Computed values

Formula	Symmetry	Case	Method	ΔV/V0 [%]
Ni8SiGe3	P-6m2	at 4 GPa	PBE	-2.108
Rb2Te (rubidium telluride)	P63/mmc	at 3 GPa	LDA	-11.78